Simulation summary

r2SCAN+rVV10 gives the (10-11) surface of Nb7Fe6 (space group R-3m, No. 166) (12.6 Å thick) a calculated bandgap energy of 0.00 eV.
DFT-PBEsol gives the (010) surface of MnCo2 (space group Cmcm, No. 63) (6.3 Å thick) (remark: doubtful) a net magnetization of 0.53 μB per atom.
PET-OMAD-S (machine-learned potential) gives a Ga-on-Al substitution (site 2 of 3) in ordered In0.5Al1.5NP (space group P3m1, No. 156) (1/12 substitution) a substitution energy E_sub of 1.04 eV.
r2SCAN+SOC predicts that a free-standing 2D crystal of Ta2Mo3S10 (space group Cm, No. 8) (1 layer thick) has a DOS near EF (about ±0.2 eV) of 0.302 states/eV per atom.
r2SCAN+D3(BJ) predicts that a free-standing 2D crystal of ordered InTe0.375Se0.375S0.25 (remark: doubtful) has an ionization energy of 5.97 eV.
DFT-HSE06 predicts that the (010) surface of CuGaSTe (space group Cc, No. 9) (12.0 Å thick) has an electron affinity of 3.49 eV.
PBEsol+DMFT gives MnAu5Cu (space group P4/mmm, No. 123) a largest screened d-shell local moment in the paramagnetic phase of 3.970 Bohr magnetons and a max. instantaneous d moment of 4.042 Bohr magnetons.
DFT-HSE06 predicts that a P-on-N substitution in Sr2TaNO3 (space group Cmcm, No. 63) (P doping level: 16.7%) has a calculated max. energy gap near EF of 1.525 eV and a calculated HOMO-LUMO energy gap ΔEHL of 1.525 eV.